Computed values

Formula & Symmetry & Case & Functional & Result \\
\hline
Mg2ScPd3 & P4/mmm & +3% uniaxial strain along [110] & sX-LDA & mean density of states in a window of roughly ±0.2 eV centred on E$_{F}$ 0.408 states/eV per atom \\
InVO$_{2}$ & R-3m & - & optB88-vdW+U & mean density of states in a window of roughly ±0.2 eV centred on E$_{F}$ 0.095 states/eV per atom; spin polarization ratio near the Fermi energy -1.57 %; largest atomic spin magnetic moment 1.882 μ_B \\